compound	case	theory	remark	result
reaction SiC* → C* + Si* on Al-terminated Al₃Ta(110)	-	optB88-vdW//rev-vdW-DF2	not checked against measurements	ΔE_rxn (species adsorbed separately) 1.32 eV
elementary step CH₂NH* + * → CH₂N* + H* on θ-CuAl₂(001) with Al termination	-	RPBE//rev-vdW-DF2	not checked against measurements	ΔE_rxn (species adsorbed separately) 0.55 eV
cyclo[C(CH₃)(O)CHCHCHCH]* → CH₃C(O)CHCHCHCH* on Rh(211)	-	RPBE//rev-vdW-DF2	not checked against measurements	ΔE_rxn (species adsorbed separately) -0.33 eV
HCHO* → CH₂* + O* on Ni/Si-terminated NiSi(111)	-	optB88-vdW//rev-vdW-DF2	not checked against measurements	ΔE_rxn (species adsorbed separately) -1.09 eV
the reaction Al(CH3)3* → Al(CH3)2* + CH3* on Ni(111)	-	RPBE//rev-vdW-DF2	this method puts whole depositions too far uphill	ΔE_rxn (species adsorbed separately) -0.39 eV
clean (110) facet of Mo	reaction Ru(EtCp)2 → Ru(EtCp)* + EtCp* (Ru(EtCp)2 = bis(ethylcyclopentadienyl)ruthenium) at a full inhibitor layer of bis(dimethylamino)dimethylsilane (bound by SiMe2(NMe2)2 → SiC6H17N2* + ½ H2; 2.0 per nm²), 1.54 nm² cell	r2SCAN+rVV10	not checked against measurements; the inhibitors move aside, over an unknown barrier	reaction energy to the adsorbed products, relative to the separated reactants -0.30 eV
the reaction CH3C(O)2CHC(C)O* → CH3C(CH)(O)O* + CCO* on Ru(10-11)	-	RPBE//rev-vdW-DF2	not checked against measurements	ΔE_rxn (species adsorbed separately) -0.46 eV
the reaction Al(CH3CH(CH2)CH3)2Br* → Al(CH3CH(CH2)CH3)2* + Br* on Al/Sc-terminated Al3Sc(111)	-	RPBE//rev-vdW-DF2	this method puts whole depositions too far uphill	ΔE_rxn (species adsorbed separately) -0.25 eV
Si₂₂C₂₂O₃₃H₆₆ model of organosilicate glass (SiCOH) with a methyl-to-silicon ratio of 1	reaction Si-O + HCl → Si-Cl + H-O of one molecule with one Si-O bond, at one 1.65 Å bond picked for a low product, with the attacked Si bonded to 3 O and 1 C, and the leaving O to 2 Si at an angle of 128° to the bond	rev-vdW-DF2 on r2SCAN+rVV10 geometries	the same calculation in r2SCAN+rVV10 missed its lab check on reaction energies; the glass is a bond-switching model	energy of reaction from the separated gas molecule and glass, negative when energetically favored -0.32 eV
HCO* dissociation to CH* + O* at the (211) surface of iridium	-	RPBE//rev-vdW-DF2	not checked against measurements	ΔE_rxn (species adsorbed separately) -0.29 eV
the reaction COH* → CO* + H* on Si-terminated C54-TiSi2(111)	-	rev-vdW-DF2	not checked against measurements	ΔE_rxn (species adsorbed separately) -1.08 eV
amorphous Si₃N₄ film surface with NH₂ and NH site densities of 4.3 and 4.3 nm⁻², respectively	reaction [CH3O3S]* + HfCp(NMe2)3 → NMe2* + [CH3O3S]Hf(C5H5)(NMe2)2 (HfCp(NMe2)3 = (cyclopentadienyl)tris(dimethylamido)hafnium) at a full inhibitor layer of methanesulfonic acid (bound by MeSO3H + NH2* → CH3SO3* + NH3; 3.4 per nm²), less one molecule per cell,, 1.16 nm² cell	HSE06-D3(BJ)//r2SCAN+rVV10	not checked against measurements; its edge-sharing tetrahedra may be unusually reactive; one patch of a glass that a learned potential made; the slab has a lower form	reaction energy to the adsorbed products, relative to the separated reactants -1.09 eV; reaction energy between isolated reactants and isolated products -0.36 eV